DFT results

| formula | system | theory | remark | result |
|---|---|---|---|---|
| otherwise H-terminated Si(001)-2×1 | band of the umbrella of SiH3 bonded to Ge (one mode per cell) at the reacting site after the step SiH3Cl(g) → SiH3* + Cl* (at the two atoms of one dimer (bare Ge and bare Ge)), 2.4 nm² supercell | PBEsol | not checked against measurements; the product may have lower forms | infrared intensity per cell for polarization perpendicular to the surface 110 km/mol |
| amorphous SiO2 with a surface OH density of 4.1 nm⁻² | band of the antisymmetric Si-Cl stretch of Cl bonded to Si (mixed with the motion of the slab's own bonds; the higher in wavenumber of 2 such; one mode per cell) at the reacting site after the step O-H* + SiCl4 → O-SiCl3* + HCl, 1.5 nm² supercell | PBEsol | not checked against measurements; one small patch, and a learned potential made the glass; the product may have lower forms; less sure, as it couples to atoms that were held | infrared intensity per cell for polarization perpendicular to the surface 9.2 km/mol |
| bare Ru(0001) | band of the umbrella of CH3 bonded to N (mixed with the antisymmetric deformation of CH3 bonded to N; 7 modes per cell) at the reacting site after the step Hf(NMe2)4 → Hf(NMe2)3* + NMe2*, 1.0 nm² cell | r²SCAN+rVV10 | not checked against measurements; the product may have lower forms | infrared intensity per cell for polarization perpendicular to the surface 1.4 km/mol |
| (0001) surface of β-Si3N4 bearing 6.0 NH2 and 6.0 NH per square nanometer | band of the twist of NH2 bonded to two Si (mixed with the Mo-N stretch of N bonded to Mo and Si; the higher in wavenumber of 2 such; one mode per cell) at the reacting site after the step N-H* + MoF6 → N-MoF5* + HF, 1.5 nm² supercell | r²SCAN+rVV10 | not checked against measurements; the product may have lower forms | infrared intensity per cell for polarization perpendicular to the surface 54 km/mol |
| hydroxylated α-Al2O3(0001), with 15.3 bridging OH per nm² | band of the skeletal bend at C bonded to three C and Hf (mixed with the skeletal bend at CH bonded to two C and Hf; one mode per cell) at the reacting site after the step O-H* + Hf(MeCp)2Me(OMe) → O-Hf(MeCp)2(OMe)* + CH4, 1.4 nm² cell | PBEsol | not checked against measurements; the product may have lower forms; rough, from few k-points | in-plane infrared intensity Ix + Iy per cell 2.2 km/mol |